Computed values

[r²SCAN] Mg₅Ag₄In₄ (I4/m, No. 87): mean net atomic charge of Mg from Bader analysis = 1.43 e, mean net atomic charge of Ag from Bader analysis = -1.60 e, mean net atomic charge of In from Bader analysis = -0.19 e
[r²SCAN+U shifted to the HSE06 gap] K3CeSb2O6 (P-3m1): ordinary refractive index at 589 nm = 1.87, refractive index nc at 589 nm = 1.79
[r²SCAN] Pt₂Cu₃Zn (P2₁/m, No. 11): minimum Pt–Cu interatomic distance = 2.58 Å, nearest-neighbour Cu–Cu distance = 2.60 Å, minimum Pt–Zn interatomic distance = 2.60 Å
[r²SCAN] Sc2Mg2CuAu2Zn (P-4m2): real permittivity ε′ at 633 nm = -6.2, imaginary dielectric function ε2(633 nm) = 7.1
[r²SCAN] CeV₂O₆(IO₃) (Pbcm, No. 57): conduction-band density-of-states effective mass = 15 m0, effective conduction band density of states (300 K) = 1.4e+21 per cm³, CB1–CB2 separation within the CBM spin channel = 0.00 eV, separation between the spin-up and spin-down conduction band minima = 0.01 eV, hole density-of-states effective mass = 24 m0, effective density of states for holes at room temperature = 2.9e+21 per cm³
[r²SCAN] Y₂TaIr₄Ge₃ (P4̄m2, No. 115): electric field gradient Vzz at Y = 2.02 ×10²¹ V/m², η of the EFG at Y = 0.93, electric field gradient Vzz at Ta = 2.45 ×10²¹ V/m², η of the EFG at Ta = 0.00, Ta NQCC (absolute value) = 187 MHz, maximum tantalum nuclear quadrupole resonance (NQR) frequency = 40.2 MHz
[HSE06] ordered Na₀.₅Li₁.₅CeSe₃ (C2/m, No. 12): calculated bandgap energy = 1.44 eV
[r²SCAN + SOC] ordered Rb₀.₅Na₀.₅HgBr₃ (R3̄, No. 148): Eg (r2SCAN+SOC) = 2.49 eV
[r²SCAN] TiTa₅C₆ (C2/m, No. 12) (remark: metallic, and in good metals electrons carry most of the heat): Pugh ratio (K/G) = 1.43, longitudinal wave speed cL = 6.99 km s⁻¹, transverse sound velocity = 4.21 km s⁻¹, Debye-averaged speed of sound = 4.65 km s⁻¹, characteristic Debye temperature Θ = 624 K, glass limit of κ_lat = 1.7 W m-1 K-1
[r²SCAN+U] Fe₆O₇F₅ (C2, No. 5): E_form = -1.95 eV/atom
[r²SCAN] Ba₂Pa₂O₇ (Imma, No. 74): conduction-band effective mass = 7.40 m0
[r²SCAN] Au₆InSn (I4/mmm, No. 139): avg. Bader vol. (Au) = 20.0 Å3, avg. Bader vol. (In) = 16.1 Å3, avg. Bader vol. (Sn) = 17.5 Å3